First-principles data

| Compound | Case | Method | Remark | Segregation energy from its most stable site in bulk W (negative if bound) (most stable site) [eV] |
|---|---|---|---|---|
| S at the symmetric Σ9 (114)[1$\bar{1}$0] tilt GB in W (bcc) | 1.17 at/nm² of solute | DFT (r2SCAN) | this method missed its lab check | -3.71 |